Ti3TaW4(100) slab (No. 35), 7.9 Å slab by HSE06 → density of states within about 0.2 eV of the Fermi energy 0.767 states/eV per atom
IrRh3 (Pmmm) by SOGGA → density of states within about 0.2 eV of the Fermi energy 1.220 states/eV per atom, Fermi-surface average of vF 4.332 10⁵ m/s
Fe4Pt4Ni(100) slab (No. 139), 12.1 Å slab by HSE06 → density of states within about 0.2 eV of the Fermi energy 0.348 states/eV per atom, spin polarization P close to the Fermi level -33.93 %, largest atomic spin magnetic moment 3.460 μ_B
HfTiNbSn(110) slab (No. 99), 12.3 Å slab by GGA-PBEsol → density of states within about 0.2 eV of the Fermi energy 0.998 states/eV per atom
CuGaAl (No. 129) by optB88-vdW → density of states within about 0.2 eV of the Fermi energy 0.286 states/eV per atom
Sc3GaO (Cmcm) by LDA → density of states within about 0.2 eV of the Fermi energy 0.756 states/eV per atom
W2Cr(001) slab (No. 63), 6.5 Å slab by LDA → density of states within about 0.2 eV of the Fermi energy 1.042 states/eV per atom
La2SbSe(11-20) slab (No. 166), 4.4 Å slab by vdW-DF-cx (remark: doubtful) → density of states within about 0.2 eV of the Fermi energy 0.677 states/eV per atom
Ba2Pd6CuP (R-3m), (11-20) surface, 6.8 Å film by HSE06 → density of states within about 0.2 eV of the Fermi energy 0.312 states/eV per atom
Zr2PdZn2(100) slab (No. 127), 10.0 Å slab by vdW-DF-C09 → density of states within about 0.2 eV of the Fermi energy 0.788 states/eV per atom
ScZrZn2 (No. 225) by GGA-PBEsol → density of states within about 0.2 eV of the Fermi energy 0.916 states/eV per atom, Fermi-surface average of vF 2.541 10⁵ m/s, shear modulus (VRH average) 45.90 GPa, polycrystalline Young's modulus (Hill) 119.4 GPa, elastic stiffness c11 128.2 GPa, elastic stiffness c12 85.43 GPa
Y2RhSn(010) slab (No. 11), 5.8 Å slab by HSE06 → density of states within about 0.2 eV of the Fermi energy 0.476 states/eV per atom